Computed values

ordered W0.75Mo0.25O3 (Pmm2), +0.8% uniaxial strain parallel to [010] by PBE => average volume per atom 14.4 Å³ per atom
Re-Al compound ReAl6 (Cmcm) by PBE => average volume per atom 16.4 Å³ per atom